Relaxed structures from a DFT study of interstitial C near the interface of amorphous HfO2 on amorphous InGaZn4O7

They can include metastable forms and reference structures, such as a clean host or a free molecule. Learned potentials proposed many of the starting structures, and made any amorphous part.

A periodic cell (CGa22Hf80In22O314Zn88, charge +4), relaxed in HSE06:
527
Lattice="11 11 0 -11 11 0 0 0 26.5684" pbc="T T T"
O -6.664 8.612 0.084
O 4.332 8.671 0.159
O -0.037 18.118 0.529
O -0.068 7.177 0.573
O 2.926 17.448 0.617
O 2.911 6.511 0.663
O 6.785 8.931 0.846
O -1.435 9.581 0.755
In 1.326 13.536 0.774
In 1.39 2.498 0.854
O -4.323 8.914 0.938
O -1.315 20.466 0.909
Zn -3.665 18.047 1.044
Zn -3.687 7.077 1.102
Zn 0.128 21.767 1.057
O -4.841 5.51 1.332
Zn 5.933 12.737 1.287
O -4.878 16.555 1.319
O 1.25 4.465 1.423
Zn -8.187 8.336 1.39
Zn 3.327 11.296 1.42
Zn -5.165 12.809 1.441
O 1.261 15.491 1.405
Zn 2.916 8.308 1.523
O -9.18 9.931 1.502
O -5.853 10.972 1.507
In -3.152 10.457 1.642
In 7.977 10.453 1.61
O 5.205 10.917 1.661
O -0.245 12.725 1.919
Zn 4.415 17.037 1.935
Zn 4.361 5.95 1.972
O -0.212 1.524 2.084
Zn -0.896 8.05 2.137
Zn -7.707 11.037 2.128
Zn -0.757 18.899 2.152
O 2.256 9.925 2.295
O -3.31 12.396 2.334
O 2.615 12.856 2.318
Zn -5.553 9.123 2.515
Zn 5.521 9.066 2.477
O -8.427 12.83 2.456
O -2.204 15.085 2.526
O 5.499 14.089 2.558
O -5.668 14.271 2.597
Zn -4.09 4.338 2.704
Ga -1.797 13.331 2.689
Zn -4.152 15.401 2.712
O -2.488 18.086 2.738
O -2.121 3.998 2.752
O -2.576 7.228 2.765
O 7.777 12.2 2.763
O -6.841 7.777 2.863
Ga -1.723 2.253 2.961
O 4.241 7.725 2.957
Zn 1.589 16.147 3.135
Zn 1.357 5.075 3.185
O 7.053 9.739 3.54
O 3.363 5.362 3.59
O -4.017 9.901 3.596
Zn 0.877 12.915 3.553
In 3.778 14.115 3.614
O 3.532 16.348 3.585
O 0.182 17.446 3.625
Zn 0.975 1.734 3.733
O 0.047 6.414 3.682
In -7.323 14.155 3.737
O -0.781 9.142 3.906
O -7.037 10.597 4.008
In -1.786 16.497 3.96
O -0.76 20.078 3.955
In -1.987 5.658 4.115
Ga 2.309 10.008 4.092
Zn 8.268 8.414 4.18
Zn 6.425 11.492 4.223
O 1.769 14.482 4.336
O 1.677 3.463 4.424
Zn -2.859 8.604 4.405
Zn -5.238 11.228 4.395
O -1.135 12.906 4.447
O -3.937 4.853 4.621
Ga 3.37 6.955 4.57
O 2.002 8.271 4.605
O -3.78 15.896 4.64
Ga 3.632 17.989 4.608
O 2.204 19.322 4.606
O -1.021 1.773 4.665
Zn -0.959 10.963 4.652
Ga 0.225 7.847 4.812
O 1.213 11.339 4.833
Ga 0.441 18.881 4.769
Zn 10.149 10.813 4.878
O 5.089 12.937 4.935
O -5.979 13.109 5.048
O 3.972 9.994 5.066
O -9.734 11.246 5.145
Ga -8.249 10 5.183
Zn -4.59 14.357 5.46
Zn 6.294 14.357 5.501
O -2.71 7.159 5.657
O -5.925 7.384 5.676
O 4.659 7.931 5.655
Zn 1.122 15.624 5.845
O -0.944 15.986 5.827
Zn 1.06 4.678 5.886
O -0.936 4.978 5.874
O -2.955 18.454 5.893
C 4.143 9.073 5.969
Zn -4.473 6.128 6.089
O -2.114 10.42 6.094
Zn -1.389 14.035 6.095
Zn -1.357 3.108 6.166
O 2.45 6.079 6.208
O 6.402 10.924 6.228
Zn -4.222 16.985 6.247
O 2.429 17.058 6.203
O 8.968 10.336 6.364
O -4.986 10.859 6.375
Ga 1.267 12.246 6.504
O 0.05 7.862 6.621
Zn 4.774 12.042 6.647
O 0.108 18.867 6.564
Ga 1.207 1.378 6.657
Zn 7.259 9.107 6.683
O -3.217 13.443 6.735
Zn -5.614 8.97 6.752
Zn -6.311 12.304 6.77
O 7.848 13.55 6.807
O 0.557 13.928 6.822
O -7.683 9.469 6.894
Ga -3.312 11.517 6.94
O 5.363 15.495 6.882
O -5.556 15.637 6.86
O 0.549 3.047 6.954
Ga 7.892 11.708 7.064
O 3.82 9.272 7.167
O 2.914 11.878 7.222
Zn -0.83 9.568 7.342
In -1.568 6.547 7.355
O -8.127 12.112 7.391
In -1.445 17.589 7.368
Zn 3.743 5.285 7.527
Zn 3.716 16.284 7.485
Zn 2.06 18.666 7.531
Zn -0.53 20.547 7.548
O 0.125 11.301 7.6
O 0.068 0.429 7.732
Zn 1.845 7.482 7.685
O -3.376 5.535 7.994
O -3.246 16.495 8.019
O 6.621 8.372 8.343
O -4.64 8.346 8.356
O 5.252 12.954 8.393
In -4.377 14.656 8.444
In 6.56 14.66 8.437
Ga -8.309 10.474 8.467
Ga 2.7 10.505 8.529
O -5.739 13.058 8.48
O -0.224 5.636 8.725
O -1.591 8.414 8.745
O 1.505 9.123 8.723
O -3.292 11.281 8.744
Zn 0.705 14.851 8.653
O -0.24 16.541 8.715
O 1.366 20.174 8.724
Zn 0.7 3.92 8.757
O 3.503 6.879 8.811
O 7.751 11.329 8.832
O 3.477 17.916 8.84
O -1.513 19.365 8.811
O 2.678 4.167 8.891
O 2.659 15.132 8.858
Zn 4.757 8.401 9.1
Zn -7.653 13.364 9.229
Zn 3.415 13.366 9.186
Ga 0.26 11.957 9.332
Ga 0.273 0.966 9.487
Zn -6.335 8.356 9.472
In -4.236 6.466 9.631
O -6.798 10.25 9.592
O 4.224 10.252 9.617
Zn -5.254 11.565 9.625
Zn 5.761 11.56 9.647
In -4.139 17.467 9.646
O 2.072 11.859 9.74
In -3.28 9.358 9.8
O -8.919 11.787 9.833
O -0.3 13.611 9.751
O -0.248 2.643 9.855
In 7.806 9.386 9.897
O -5.574 15.928 9.996
O 5.352 15.908 10.002
In -0.019 8.988 10.259
O -0.82 10.907 10.335
O 10.168 10.879 10.415
Zn -2.722 12.364 10.426
O -3.596 14.142 10.405
O 7.369 14.171 10.414
In 3.303 16.522 10.443
Ga -0.631 16.91 10.449
In 0.022 19.962 10.395
In 3.378 5.538 10.464
Ga -0.666 5.969 10.464
Zn 8.243 12.407 10.509
O 6.077 8.025 10.746
O -2.519 6.153 10.858
O -4.907 8.005 10.858
O -2.477 17.134 10.89
O 0.595 7.185 10.999
O -6.869 13.093 11.032
O 4.146 13.066 11.015
O 0.628 18.105 11.029
O -4.079 10.998 11.079
O 6.923 10.994 11.134
Zn -5.385 14.364 11.374
Zn 5.589 14.386 11.385
O -2.023 8.902 11.469
In -7.647 10.993 11.539
In 3.403 10.972 11.547
Zn -2.536 4.316 11.638
Zn -2.507 15.272 11.635
O -1.992 19.887 11.555
O -0.536 4.613 11.721
Zn -0.176 13.614 11.72
O -0.514 15.547 11.702
Zn -0.194 2.684 11.81
O -9.38 9.787 11.9
O 1.647 9.836 11.872
O 3.756 17.919 12.04
O 2.349 4.609 12.056
O 3.75 6.919 12.068
Zn 2.097 7.983 12.149
O 2.351 15.587 12.061
Zn -1.527 10.648 12.216
Zn 2.116 18.95 12.187
Zn 9.482 10.674 12.278
O -1.882 12.619 12.265
O 9.114 12.644 12.307
Ga 5.231 7.96 12.436
Zn -8.212 13.684 12.406
Zn 2.799 13.659 12.394
Zn -2.659 7.429 12.543
Ga -5.808 7.965 12.58
O 4.753 9.721 12.611
O -6.269 9.753 12.577
Zn -2.639 18.39 12.578
Zn -4.608 10.802 12.935
O 1.052 1.847 12.986
Zn 6.388 10.803 12.989
O 1.058 12.836 12.954
Zn 0.577 5.476 13.106
Zn 0.549 16.462 13.103
O -5.832 15.041 13.158
O 5.168 15.027 13.178
O -4.417 7.051 13.408
O 6.563 7.071 13.374
O 3.773 11.943 13.446
O -7.268 11.96 13.445
O -2.798 15.12 13.549
O -2.794 4.129 13.555
Zn 3.503 5.132 13.622
Zn 3.494 16.099 13.63
O 1.417 7.151 13.748
Zn -9.928 10.901 13.725
Zn 1.07 10.886 13.683
O -4.444 12.641 13.759
O 6.57 12.639 13.806
Ga -2.712 13.288 13.834
O 1.412 18.127 13.773
O -1.418 6.679 13.874
O -0.772 9.998 13.865
Ga 8.29 13.305 13.88
O -1.394 17.661 13.886
O -0.76 21.001 13.906
Zn -4.488 5.114 13.964
Zn -4.487 16.121 13.954
Zn -0.231 8.149 14.328
O -3.817 9.61 14.278
O 7.187 9.611 14.321
O 2.98 3.221 14.406
O 2.978 14.195 14.399
Zn -0.227 19.145 14.35
O -0.054 4.278 14.644
Zn -6.909 10.276 14.601
Zn 4.096 10.261 14.631
O -0.065 15.271 14.65
O -6.468 8.206 14.697
Hf 4.831 13.244 14.697
Hf -6.171 13.256 14.677
O 4.53 8.238 14.814
O -8.801 9.737 14.884
O 2.188 9.746 14.881
Hf 1.166 2.714 15.003
Hf 1.151 13.7 14.974
O -1.701 12.542 15.168
O 9.315 12.541 15.195
Hf -1.71 5.281 15.343
O 3.101 5.775 15.439
Hf 2.591 7.736 15.411
Hf -2.241 10.347 15.367
Hf 8.769 10.345 15.405
Hf -1.714 16.273 15.36
O 3.105 16.763 15.441
Hf 2.594 18.723 15.413
Hf -4.471 7.864 15.514
Hf 6.514 7.881 15.516
O -3.723 5.912 15.607
O -9.999 11.882 15.624
O 0.979 11.878 15.605
O -3.73 16.929 15.591
O -6.217 11.701 16.001
O 4.793 11.692 16.026
O -5.885 14.784 16.038
O 5.108 14.781 16.046
O 0.651 7.949 16.146
O -2.515 8.358 16.099
O -2.498 19.361 16.118
O -2.801 3.782 16.228
O -2.812 14.792 16.234
O 0.661 18.948 16.161
O -0.743 10.005 16.619
O -3.449 11.465 16.558
O 7.568 11.464 16.597
O -0.724 21.014 16.647
O 1.848 3.331 16.829
O 1.83 14.322 16.803
Hf -9.669 10.278 16.876
Hf 1.311 10.281 16.863
O 5.373 6.545 17.027
O -5.61 6.572 17.004
O -5.118 9.109 17
Hf 3.396 4.661 17.123
O -1.185 6.029 17.135
O 5.918 9.09 17.055
Hf 3.381 15.643 17.122
O -1.184 17.035 17.144
O -8.079 8.771 17.175
O 2.9 8.772 17.192
Hf -2.27 13.09 17.202
Hf 8.747 13.098 17.222
Hf -4.405 4.725 17.36
Hf -4.417 15.728 17.364
Hf -0.897 8.038 17.453
Hf -0.89 19.044 17.468
Hf -5.154 11.071 17.656
Hf 5.858 11.065 17.684
O -0.748 3.512 18.065
O -9.059 11.697 18.105
O 1.928 11.695 18.095
O -0.767 14.518 18.071
Hf -6.509 7.934 18.168
Hf 4.48 7.933 18.171
O -0.87 1.038 18.331
O -0.872 12.037 18.288
O -3.765 13.848 18.316
O 7.247 13.856 18.328
O 2.978 17.233 18.336
O 2.975 6.227 18.354
Hf 0.909 2.302 18.525
Hf 0.897 13.307 18.498
O -6.123 15.25 18.503
O 4.884 15.271 18.492
O 0.341 9.375 18.63
O 0.368 20.364 18.644
O -3.326 5.825 18.75
O -3.332 16.832 18.752
O -2.244 8.652 18.921
O -2.226 19.661 18.949
O -6.277 9.882 18.958
O 4.706 9.886 18.974
O -3.542 11.256 19.021
O 7.46 11.248 19.063
O 2.299 3.787 19.248
Hf -1.453 5.094 19.185
O -5.917 12.486 19.223
O 5.113 12.483 19.232
O 2.307 14.799 19.204
Hf -1.462 16.104 19.186
O 0.284 6.832 19.339
O 0.278 17.817 19.353
Hf -1.665 10.605 19.544
Hf 9.338 10.612 19.582
O -5.392 7.409 19.833
O 5.601 7.417 19.842
Hf 1.832 5.667 20.09
Hf -6.839 14.215 20.086
Hf 4.184 14.226 20.067
Hf 1.841 16.669 20.069
Hf -3.356 7.645 20.258
Hf 7.635 7.666 20.268
Hf -3.83 12.965 20.284
Hf 7.179 12.969 20.313
O -2.371 3.606 20.392
Hf 1.035 8.759 20.373
O -2.399 14.629 20.39
Hf 1.045 19.755 20.388
O 0.614 1.974 20.531
O 0.581 12.996 20.503
O -8.617 10.28 20.604
O 2.381 10.29 20.639
Hf -6.656 10.955 20.558
Hf 4.339 10.962 20.572
O -0.08 4.656 20.738
O 2.699 7.553 20.698
O 2.708 18.536 20.682
O -2.051 12.115 20.839
O -0.11 15.648 20.763
O -2.045 6.364 20.927
O 8.944 12.099 20.887
O -2.042 17.397 20.925
O -0.163 10.332 21.02
O 3.298 12.674 21.112
O -5.123 14.397 21.113
O 5.882 14.4 21.12
O -0.156 21.313 21.065
O 3.559 4.986 21.217
O -7.687 12.644 21.188
O 3.539 15.951 21.214
O -2.663 9.498 21.293
O 8.306 9.509 21.327
O -4.858 11.504 21.439
O 6.124 11.514 21.488
Hf -1.038 13.726 21.549
Hf -1.001 2.71 21.563
Hf -6.324 7.365 21.674
Hf 4.659 7.359 21.671
Hf -9.434 11.694 21.85
Hf 1.565 11.753 21.813
O -6.277 9.417 21.877
O 4.711 9.415 21.894
O -0.079 7.92 22.041
O -4.286 7.938 22.139
O -0.082 18.95 22.084
O 6.69 7.936 22.16
O 1.379 5.889 22.342
O 1.368 16.88 22.326
Hf -0.806 5.856 22.437
Hf -0.803 16.879 22.43
O -5.283 5.875 22.678
O 5.693 5.87 22.703
Hf -4.378 9.988 22.664
Hf 6.603 9.986 22.686
O -3.166 13.513 22.708
O 7.811 13.505 22.733
Hf -1.115 9.846 22.818
Hf 9.858 9.865 22.867
O 1.684 14.114 22.901
Hf -4.491 15.053 22.944
O -0.186 1.131 22.962
O 1.733 3.234 22.988
O -9.434 9.704 23.029
O 1.371 9.69 23.013
O -0.153 12.129 22.985
Hf 6.506 15.056 22.974
Hf 2.875 15.59 23.116
O -0.718 3.905 23.195
Hf 2.945 4.661 23.156
O -0.767 14.888 23.244
O -2.739 5.463 23.444
O 3.551 7.313 23.385
Hf 1.514 7.659 23.434
O -2.754 16.491 23.4
O 3.555 18.318 23.367
Hf 1.526 18.679 23.446
O -2.73 10.88 23.54
O 8.233 10.856 23.63
O 4.577 14.46 23.626
O 2.597 11.801 23.674
O -6.382 14.467 23.657
O -2.16 8.257 23.786
O -8.672 11.968 23.801
O -2.215 19.271 23.812
Hf -3.911 7.062 24.087
Hf -3.928 18.054 24.09
O -5.29 11.611 24.271
O 5.668 11.579 24.389
Hf 0.51 2.468 24.488
O -0.034 6.754 24.508
O -4.925 8.892 24.48
O 6.028 8.888 24.529
Hf 0.431 13.542 24.456
O -0.068 17.694 24.477
Hf -3.354 12.492 24.602
Hf 7.74 12.529 24.649
O -0.346 9.814 24.841
Hf 4.023 12.891 24.84
O 2.428 16.658 24.806
O -0.273 20.676 24.772
Zn -1.898 4.146 24.885
O 2.447 5.706 24.872
Hf 1.776 10.439 24.906
Hf -6.992 12.873 24.874
Zn -1.95 15.296 24.93
Hf -9.2 10.408 25.013
O -3.795 14.585 24.98
O 7.119 14.564 24.987
O -1.491 2.104 25.138
O -5.414 6.129 25.273
O 5.561 6.153 25.3
O 2.118 8.473 25.258
O -1.506 12.852 25.281
O 2.082 19.378 25.279
Hf -7.118 7.143 25.442
Hf 3.876 7.194 25.472
O 2.284 13.926 25.476
O 2.356 2.894 25.611
Hf -1.208 8.096 25.65
Hf -1.169 19.07 25.62
O -0.047 4.135 25.713
O -0.148 15.109 25.748
O -7.365 11.013 25.762
O -2.827 6.974 25.911
O -2.789 17.884 25.886
Hf -5.461 10.158 26.048
O 3.547 11.086 25.991
O 0.834 11.913 25.964
O 0.78 0.872 26.075
Hf 5.569 10.17 26.078
Zn -5.123 15.4 26.245
Zn -0.99 11.232 26.286
O -3.686 11.309 26.297
Zn 5.856 15.404 26.266
Hf 1.064 16.645 26.345
Hf 1.038 5.672 26.382
O -5.897 13.603 26.373
O 4.967 13.65 26.405
O 7.202 11.55 26.504
